{"compound": "V_O–2F complex near the interface of m-HfO2(001) on a-SiO2", "system": "5.9 Å from interface 1, on the monoclinic HfO2 side", "method": "HISS", "remark": "one site in one model; its depth differs with its charge; the same calculation in HSE06 missed its lab check", "E(+1/0) − Ev, m-HfO2 [eV]": 2.01, "E(0/-1) − Ev, m-HfO2 [eV]": 6.38, "E(-1/-2) − Ev, m-HfO2 [eV]": 6.45}